DFT results

Q: What does r2SCAN+rVV10 give for the (010) surface of Bi2ZnF12 (P-1) (ending in half a plane of F over Bi, half a plane of F and Zn)?
A: The E_surf is 0.39 J/m2.

Q: What does r2SCAN+U give for MnSrSeO6(11-20) surface (P312) (top layer O, then O and O)?
A: The E_surf is 1.04 J/m2.

Q: What does r2SCAN+U give for Sn3Mn2O8(100) surface (C2/m) (top layer Mn, then 2 O)?
A: The E_surf is 0.53 J/m2.

Task: estimate the r²SCAN result for VTi3C3(010) surface (Cmcm) (top layer Ti, then Ti2C3).
Answer: E_surf 1.95 J/m2

Q: What does r²SCAN give for the (010) surface of Pt3B (Imm2) (ending in Pt over PtB)?
A: The E_surf is 1.63 J/m2.

Task: estimate the r²SCAN result for ScZnAgF6(10-10) surface (P-31c) (top layer a half-occupied layer of Ag2F4, then ZnSc).
Answer: E_surf 0.61 J/m2

Task: estimate the r²SCAN result for NiAs-type niobium(II) sulfide(0001) surface (top layer a half-occupied layer of S, then Nb).
Answer: E_surf 1.23 J/m2

Task: estimate the r²SCAN result for MnP-type ruthenium monophosphide(001) surface (top layer P, then Ru).
Answer: E_surf 1.89 J/m2

Q: What does r2SCAN+rVV10 give for the (110) surface of Sr2Ca2SbAsO (I4mm) (ending in half a plane of Ca over Sr2SbAsO)?
A: The E_surf is 0.89 J/m2.

Q: What does r²SCAN give for ZnLu2O4(100) surface (C2/m) (top layer O, then O and Lu)?
A: The E_surf is 0.75 J/m2.

Q: What does r2SCAN+U give for MnBa2TeO6(111) surface (Fm-3m) (top layer a half-occupied layer of Mn, then BaO3)?
A: The E_surf is 1.09 J/m2.

Task: estimate the r²SCAN result for PdUSb(0001) surface (P63/mmc) (top layer a half-occupied layer of U, then PdSb).
Answer: E_surf 1.12 J/m2

Task: estimate the r2SCAN+U result for MoGaO4(100) surface (I41md) (top layer O, then GaMoO2).
Answer: E_surf 0.76 J/m2

Q: What does r²SCAN give for TiGeO4(100) surface (I-4m2) (top layer TiGeO4, then TiGeO4)?
A: The E_surf is 0.96 J/m2.

Task: estimate the r²SCAN result for Hf3ScS6(001) surface (C2/m) (top layer a half-occupied layer of Hf, then 3 S).
Answer: E_surf 0.73 J/m2

Task: estimate the r2SCAN+rVV10 result for the (001) surface of BaSn2S5 (Pccn) (ending in Ba over 3 S).
Answer: E_surf 0.39 J/m2